Simulation summary

- MoSi$_3$C$_4$ in No. 42, Amm2 order: GGA-PBEsol (remark: doubtful: it relaxed to a cell whose proportions differ from the given one's by over 8%) formation energy 0.2 eV per atom
- Al$_5$Ru$_6$P in No. 71: MS-PBEl (remark: doubtful: it includes the strain energy of another functional's geometry) formation energy -0.7 eV per atom
- KAsS$_3$ in No. 71: GGA-PBEsol formation energy -0.4 eV per atom
- GeP$_2$O$_6$F$_2$ in No. 147: rev-vdW-DF2 formation energy -2.3 eV per atom
- Ta$_4$Hf$_3$N$_7$ in No. 12: GGA-PBEsol formation energy -1.4 eV per atom
- ordered MnHgS$_{0.5}$Te$_{1.5}$ in No. 160: GGA-PBEsol (remark: not the ground state) formation energy 0.0 eV per atom
- Rb2AuCuSe2 in C2/m: GGA-PBEsol formation energy -0.7 eV per atom
- Cd$_2$Pb$_3$S$_5$ in No. 12: r²SCAN formation energy -0.7 eV per atom
- TaHfAlO$_6$ in No. 102: TM (remark: doubtful: it includes the strain energy of another functional's geometry) formation energy -3.2 eV per atom
- C$_5$H$_4$N$_2$Se$_2$ in No. 11: LDA (remark: doubtful: it includes the strain energy of another functional's geometry) formation energy 0.0 eV per atom
- BiSnInCu$_3$ in No. 146: PET-OMAD-S (machine-learned potential) formation energy 0.2 eV per atom
- CaMg3Ti4N8 in P1: vdW-DF2 (remark: doubtful: it includes the strain energy of another functional's geometry) formation energy -1.5 eV per atom
- LuCe$_3$Te$_2$SeS in No. 6: LDA (remark: doubtful: it includes the strain energy of another functional's geometry) formation energy -1.6 eV per atom
- W$_2$Ca$_3$O$_7$ in No. 139: HSE (remark: doubtful: it includes the strain energy of another functional's geometry) formation energy -2.3 eV per atom
- Hg3MgSTe3 in R3m: MACE-MPA-0 (machine-learned potential) formation energy -0.3 eV per atom
- Mg4SSe2Te in Ama2: HSE formation energy -1.3 eV per atom
- VCoSr$_4$O$_8$ in No. 59: PBE+U formation energy -2.7 eV per atom
- InGa6P7 in I-4m2: PET-OMat-S (machine-learned potential) formation energy -0.4 eV per atom
- Ag$_2$Pt$_5$Zr in No. 139: LDA formation energy -0.5 eV per atom
- Pb$_4$HgSe$_4$Te in No. 107: HSE (remark: doubtful: it includes the strain energy of another functional's geometry) formation energy -0.5 eV per atom
- Ru$_4$VGe$_3$ in No. 139: GAM formation energy -0.5 eV per atom
- PtTa$_2$Si$_2$ in No. 71: HSE (remark: doubtful: it includes the strain energy of another functional's geometry) formation energy -0.7 eV per atom
- Bi2Te3-type In2Te3 in R-3m: HSE06+D3(BJ) (remark: doubtful: it includes the strain energy of another functional's geometry) formation energy -0.3 eV per atom; vs lab value: In2Te3 (F-43m): formation enthalpy = -47 kcal/mol (298 K)
- Ag4SiGeSe2Te4 in Cm: r2SCAN-L (remark: doubtful: it includes the strain energy of another functional's geometry) formation energy -0.1 eV per atom